Computed values

* ZrTe4 (P2_1/m), temperature: 300: Boltzmann equation in r2SCAN+rVV10 mean lattice thermal conductivity in r2SCAN with dispersion forces at 300 K 2.11 W/(m K), lattice thermal conductivity in its worst direction at 300 K by the Boltzmann equation in r2SCAN 0.54 W/(m K), ratio of the best direction's lattice thermal conductivity to the worst's at 300 K by the Boltzmann equation in r2SCAN 7.77, mean width of the phonons, as a share of their frequency, at 300 K by the Boltzmann equation in r2SCAN 1.97 %, share of the lattice thermal conductivity that is tunnelling between modes at 300 K by the Boltzmann equation in r2SCAN 4.30 %
* Sc3Bi2Se (P-3m1): linear response in r2SCAN electron-phonon coupling λ 0.30
* SiSeS (C2/m): G0W0 with spin-orbit coupling theoretical band gap 4.11 eV
* Cu2HgSiTe3Se (Cm), (001) surface: r2SCAN+rVV10 surface energy 0.44 J/m2
* Cu3TaTe4 (P-43m): r2SCAN+rVV10 lattice thermal conductivity in its best direction at 300 K by the Boltzmann equation in r2SCAN 5.00 W/(m K)
* TiFeCoAl (F-43m), temperature: 300: Boltzmann equation in the hybrid HSE06 mean lattice thermal conductivity at 300 K by the Boltzmann equation in HSE06 91.26 W/(m K), lattice thermal conductivity in its worst direction at 300 K by the Boltzmann equation in HSE06 91.26 W/(m K), ratio of the best direction's lattice thermal conductivity to the worst's at 300 K by the Boltzmann equation in HSE06 1.00, mean width of the phonons, as a share of their frequency, at 300 K by the Boltzmann equation in HSE06 0.10 %, share of the lattice thermal conductivity that is tunnelling between modes at 300 K by the Boltzmann equation in HSE06 0.00 %
* BaZnCl4 (Pbcn): the Bethe-Salpeter equation (on r2SCAN's bands) binding energy of the lowest singlet exciton by the Bethe-Salpeter equation 1.031 eV, height of the lowest singlet exciton above the lowest triplet 357.3 meV, separation of the lowest singlet from the first that isn't dark 0.000 meV, height of the first bright exciton above the lowest singlet 0.000 meV
* sinoite (Si2ON2), (100) facet: PBEsol surface energy 2.56 J/m2
* ZnBeTe2 (P-4m2): Boltzmann equation in r2SCAN+rVV10 share of the lattice thermal conductivity that is tunnelling between modes at 300 K by the Boltzmann equation in r2SCAN 0.19 %, ratio of the best direction's lattice thermal conductivity to the worst's at 300 K by the Boltzmann equation in r2SCAN 1.20, lattice thermal conductivity in its worst direction at 300 K by the Boltzmann equation in r2SCAN 18.86 W/(m K), mean width of the phonons, as a share of their frequency, at 300 K by the Boltzmann equation in r2SCAN 0.50 %, mean lattice thermal conductivity in r2SCAN with dispersion forces at 300 K 21.38 W/(m K)
* Nd4ZnTe3 (Cmmm): r2SCAN+rVV10 (remark: 4f moments left out) net moment 0.00 μB/atom
* YAlO3 perovskite (120): r2SCAN+rVV10 surface energy 2.07 J/m2
* CaGe4O9 (C2): a thermal average over PBEsol's bands (fitted to HSE06's) electrons' conductivity mass on HSE06's bands 0.370 mₑ
* CaBi2Se4 (R-3m): perturbation theory (r2SCAN) electronic permittivity, as AMSET was given it 10.4
* PuBi2 (Cmcm): r2SCAN+rVV10 volume 29.6 Å³/atom
* Bi3InO6 (R-3): r2SCAN volume 16.6 Å³/atom
* SrZrP2 (R-3m): r2SCAN (remark: without scattering by electrons; metallic, and in good metals electrons carry most of the heat; the lattice part leaves out scattering by electrons, so may be too high) lattice thermal conductivity along a at 300 K by the Boltzmann equation in r2SCAN 9.26 W/(m K), lattice thermal conductivity along b at 300 K by the Boltzmann equation in r2SCAN 9.26 W/(m K), lattice thermal conductivity along c at 300 K by the Boltzmann equation in r2SCAN 9.07 W/(m K), mean lattice thermal conductivity with one isotope of each element at 300 K by the Boltzmann equation in r2SCAN 9.42 W/(m K), lattice thermal conductivity in its best direction at 300 K by the Boltzmann equation in r2SCAN 9.26 W/(m K)
* Cd3BeO4 (I-42m): r2SCAN lattice thermal conductivity along a at 300 K by the Boltzmann equation in r2SCAN 7.08 W/(m K), lattice thermal conductivity along b at 300 K by the Boltzmann equation in r2SCAN 7.08 W/(m K), lattice thermal conductivity along c at 300 K by the Boltzmann equation in r2SCAN 5.23 W/(m K), free path beyond which half of the heat is carried at 300 K by the Boltzmann equation in r2SCAN 41.0 nm, mean lattice thermal conductivity with one isotope of each element at 300 K by the Boltzmann equation in r2SCAN 6.57 W/(m K), share of the heat-carrying phonons' scattering that is by four-phonon collisions at 300 K by the Boltzmann equation in r2SCAN 9.7 %
* PtGe2 (Pnnm): linear response in PBEsol electron-phonon coupling λ 0.41
* BaY2O4 (Pnma): r2SCANh, of the electrons alone, at long wavelengths birefringence 0.027, refractive index 1.962
* zircon (ZrSiO4): derived from first-order quasi-harmonic phonons in HSE06 (with r2SCAN's k-mesh correction) mismatch between 5 × 10⁻⁶/K and the mean linear thermal expansion from 300 to 1000 K by HSE06 0.97 10⁻⁶/K
* BaAg2SnS4 (I222): r2SCAN+rVV10 lowest optical vibration at Γ 48 cm⁻¹, highest vibration at Γ, with the longitudinal shift 373 cm⁻¹, largest principal static permittivity 13.6
* InOBr (Pmmn): Boltzmann equation in r2SCAN+rVV10 share of the lattice thermal conductivity that is tunnelling between modes at 300 K by the Boltzmann equation in r2SCAN 1.67 %, ratio of the best direction's lattice thermal conductivity to the worst's at 300 K by the Boltzmann equation in r2SCAN 10.52, lattice thermal conductivity in r2SCAN with dispersion forces at 300 K in the worst direction 0.66 W/(m K), mean width of the phonons, as a share of their frequency, in r2SCAN with dispersion forces at 300 K 2.6 %, mean lattice thermal conductivity at 300 K by the Boltzmann equation in r2SCAN 4.77 W/(m K)
* BeZnGe2As4 (I-42m), temperature: 750: Boltzmann equation in r2SCAN+rVV10 (remark: without scattering by electrons) mean lattice thermal conductivity at 750 K by the Boltzmann equation in r2SCAN 10.41 W/(m K), lattice thermal conductivity in its worst direction at 750 K by the Boltzmann equation in r2SCAN 8.65 W/(m K), ratio of the best direction's lattice thermal conductivity to the worst's at 750 K by the Boltzmann equation in r2SCAN 1.31
* NaCoAs (P4/nmm): r2SCAN+rVV10 bulk modulus 52 GPa